Formula	Space group	Method	Average distance d_avg from W to the 12 nearest atoms [Å]
ordered Mo0.25W0.75Pt	Fmm2, orthorhombic	r2SCAN	2.786